Q: What does GGA-PBEsol give for BaCaAuAs (space group F-43m)?
A: The mean atomic volume is 26.7 A^3/atom.